Formula  Case  Method  Remark  Result
pair of neutral S and Hf atoms in vacuum  for the lowest-energy unrestricted determinant found  scalar-relativistic r2SCAN  spin-contaminated, so the true ground state's may differ  number of excess majority-spin electrons at a distance of 2 Å 0.00
the asymmetric 27.8° grain boundary (2 -8 7)/(-10 4 1) (Σ13) in bcc Mo  -  r²SCAN  -  area-normalized excess volume 0.21 Å; smallest distance between two Mo atoms 2.43 Å